bare NiSi(010), in the setting Pnma, whose b is the shortest axis, Si atom (in C3H9Si; bonded to 3 C, and to Si of the surface) of reacted SiMe3Cl (split into C3H9Si (on Si) and Cl (on Si)), coverage 0.89 per nm² by r²SCAN+rVV10 (remark: the thin slab distorts; the surface is metastable, as it has a lower form; other products may be lower) => length of the shortest silicon–carbon bond 1.87 Å, distance from Si to its farthest bonded C neighbor 1.88 Å, d(Si–Si) to the surface 2.37 Å, Δz above the uppermost heavy atom of the adsorbate-free surface 2.5 Å
clean monoclinic HfO2(001) slab, Si atom (in C3H9Si; bonded to 3 C, and to O of the surface) of reacted SiMe3Cl (split into C3H9Si (on O) and Cl (on Hf)), adsorbate coverage of 0.95 per nm² by r²SCAN+rVV10 (remark: the surface is metastable, as it has a lower form; other products may be lower) => length of the shortest silicon–carbon bond 1.86 Å, distance from Si to its farthest bonded C neighbor 1.87 Å, Si–O bond length to the surface 1.70 Å, Δz above the uppermost heavy atom of the adsorbate-free surface 1.8 Å